Calculated properties

## Hg3SnF6 (R-3)
HSE06 results
theoretical bandgap energy: 2.99 eV

## NaVSiO5 (Cc)
r²SCAN results
average volume per atom: 11.2 Å3/atom

## chalcopyrite CdSiAs2, gap: HSE06, wavelength: 589, thickness: 500
r2SCAN+rVV10 with independent particles and HSE06's gap, at long wavelengths results
long-wavelength refractive index (IPA): 3.27
independent-particle birefringence Δn in the long-wavelength limit: 0.025

## Tm6FeBi2 (P-62m)
r²SCAN results
average volume per atom: 26.6 Å3/atom